First-principles data

formula & symmetry & theory & remark & result \\
\hline
rocksalt BaO & No. 225 & r2SCAN0 & - & volume per atom 21.0 Å³/atom \\
orthorhombic thorium iridium silicide (Th$_3$Ir$_4$Si$_4$) & No. 71 & DFT (r2SCAN) & - & volume per atom 19.1 Å³/atom \\
tetragonal Pr$_2$Y$_3$Pt$_2$Bi intermetallic & No. 121 & DFT (r2SCAN) & 4f moments left out & net spin moment 0.00 μB per atom \\
rhombohedral indium tin telluride (InSn$_4$Te) & No. 166 & DFT (r2SCAN) & - & volume per atom 36.3 Å³/atom \\